When In6Ir4Sr (space group No. 121) is calculated with PET-OMat-S (machine-learned potential), the shear modulus (Hill average) is 29.56 GPa, the Young's modulus (Hill average) is 80.40 GPa, the elastic constant C11 is 138.0 GPa, the elastic constant C12 is 66.32 GPa, the elastic constant C13 is 79.80 GPa and the elastic constant C33 is 135.0 GPa.

We ran r²SCAN on CdSiP2 (space group No. 122) and found that its shear modulus (Hill average) is 43.02 GPa, its Young's modulus (Hill average) is 110.2 GPa, its elastic constant C11 is 128.0 GPa, its elastic constant C12 is 58.96 GPa, its elastic constant C13 is 67.21 GPa and its elastic constant C33 is 110.4 GPa.

When BaCaMg2P2H2 (space group Imma) is calculated with PET-OMat-S (machine-learned potential), the shear modulus (Hill average) is 22.53 GPa, the Young's modulus (Hill average) is 56.76 GPa, the highest zone-centre vibration of the computed cell is 964.6 cm⁻¹, the energy of mixing from BaMgPH and CaMgPH in the P4/nmm structure is 13.99 meV/atom, the Poisson's ratio (Hill average) is 0.260 and the longitudinal speed of sound in a polycrystal is 4.819 km/s.

When Al2Cu3Pd4 (space group No. 164) is calculated with PET-OMat-S (machine-learned potential), the shear modulus (Hill average) is 43.12 GPa, the Young's modulus (Hill average) is 118.2 GPa, the elastic constant C11 is 246.2 GPa, the elastic constant C12 is 123.9 GPa, the elastic constant C13 is 95.49 GPa and the elastic constant C33 is 248.8 GPa.